Simulation summary

- amorphous InGaZnO4 quenched at 3 K/ps, Ga atom (bonded to 5 O; 3.14 Å from the defect) at an O vacancy holding two H (charge +2; as one H on metal and a hydroxyl; the missing O was bonded to 3 In and 1 Zn; nearest metals In at 2.1 Å, In at 2.1 Å, In at 2.6 Å, Zn at 2.7 Å and Ga at 3.2 Å): HSE06 on r2SCAN geometries (remark: such values missed their lab check; a learned potential made the glass; the sign means little, as η is near 1) ⁷¹Ga quadrupole coupling C_Q (eQV_zz/h) -17.2 MHz